Calculations on the (100) beta-zirconium monosilicide surface (5.6 Å film) with BLYP (remark: doubtful: it includes the strain energy of another functional's geometry) yield a surface energy per unit area of 1.7 J/m2. Calculations on the (001) GaPd8Te2 surface (#2) (12.7 Å film) with rev-vdW-DF2 (remark: doubtful: it includes the strain energy of another functional's geometry) yield a surface energy per unit area of 0.8 J/m2.